In₆O₁₂W (space group R3̄, rhombohedral) was studied in HSE06 hybrid DFT, where its calculated band-gap energy equals 3.70 eV.